Simulation summary

1. rhombohedral LiNCO (R3m): DFT-LDA (remark: doubtful) hole effective mass (harmonic mean over directions) 1.884 m_e
2. monoclinic Al2Hf2C3 (C2/m): OFR2 enthalpy of formation -0.50 eV atom⁻¹
3. cubic manganese aluminum (Pm-3m): LDA (VWN) electronic density of states near the Fermi level (within about 0.2 eV) 1.093 states/eV per atom, Fermi velocity averaged over the Fermi surface 2.648 10⁵ m/s, spin polarisation in the vicinity of the Fermi level -82.82 %, maximum local spin moment 1.784 Bohr magnetons; vs measured: MnAl (τ, P4/mmm): ordered moment = 1.94 μB (for Mn)
4. Ni2CuSn (Pmmn): PET-OMat-S (machine-learned potential) (remark: without LO-TO splitting) highest phonon wavenumber at q = 0 (without LO–TO splitting) 242 cm^-1
5. monoclinic TiZrHf2O8 (C2/m), (001)-plane biaxial strain: +0.5%: DD-r2SCANH calculated Eg^dir 4.591 eV
6. monoclinic W2TiTaSi4C8 (Cm): PET-OMAD-S (machine-learned potential) volume 11.7 A^3/atom
7. tetragonal CuTlSe (P4/nmm): rev-vdW-DF2 volume 22.8 A^3/atom
8. rhombohedral Al4Rh3 (R-3m): MS-PBEl electronic density of states near the Fermi level (within about 0.2 eV) 0.479 states/eV per atom
9. orthorhombic LaGaPBi (C222_1): HSE (remark: doubtful) electronic density of states near the Fermi level (within about 0.2 eV) 0.021 states/eV per atom
10. monoclinic Co2Fe3Mn2 (Cm), [010], [001] shear strain component = +1.8%: r²SCAN electronic density of states near the Fermi level (within about 0.2 eV) 0.547 states/eV per atom, spin polarisation in the vicinity of the Fermi level -48.25 %, maximum local spin moment 3.516 Bohr magnetons
11. tetragonal Ba3GeSe4 (P4/mmm): r²SCAN electron effective mass m* 0.24 m_e
12. trigonal AuNi2Te6 (P-31m): OFR2 volume 23.4 A^3/atom
13. trigonal Cd3HgSe3Te (P3m1): HSE calculated energy band gap 0.47 eV
14. NbMoSi2C4 (P3m1), P3m1 order with 30% unlike pairs: PET-OMat-S (machine-learned potential) volume 12.1 A^3/atom
15. Li2PbPH (Cmcm): r²SCAN volume 16.3 A^3/atom
16. tetragonal TiCdRb2O4 (I-4): r²SCAN volume 18.6 A^3/atom
17. MnTe2 (R-3m), -0.8% biaxial strain in the (0001) plane: DFT-LDA net magnetic moment μ 0.94 μB per atom
18. tetragonal USbBi (P4/nmm), +3.6% (001) biaxial strain, out-of-plane dimension fixed: GGA-PBEsol average distance from each atom to its closest neighbor 3.114 Å, d_min(Sb–first shell) 3.077 Å, maximum first-shell Sb–neighbour separation r_max 3.220 Å
19. tetragonal FeMn3Pt4 (I4/mmm): GGA-PBEsol (remark: not the ground state) net magnetic moment μ 1.89 μB per atom
20. tetragonal CrLi3O8 (I-42m): RS-DDH calculated energy band gap 4.29 eV
21. rhombohedral CuBaF6 (R-3m): HSE maximum local spin moment 0.588 Bohr magnetons
22. monoclinic NbTaGd2O8 (P2): GGA-PBEsol net magnetic moment μ 1.17 μB per atom
23. tetragonal Sn2Y (I4_1/amd): DFT-LDA (remark: without LO-TO splitting) highest phonon wavenumber at q = 0 (without LO–TO splitting) 172 cm^-1
24. tetragonal HgSr2Ge (P4/mmm), P4/mmm ordering, 33% unlike pairs: PET-OMAD-S (machine-learned potential) energy relative to the ordered Fm-3m structure 58.48 meV atom⁻¹